DFT results

r2SCAN run on Fe2P2O7 (space group C2/m), under uniaxial strain of +1% in the [010] direction, other dimensions fixed finished: net magnetic moment = 0.73 μB per atom